DFT results

Crystal & Space group & System & Functional & Substitutional energy [eV] \\
\hline
CoPdAu$_2$In & P3m1 & In-site Hg (Hg$_{In}$), 1-in-6 replacement & r2SCAN & 0.86 \\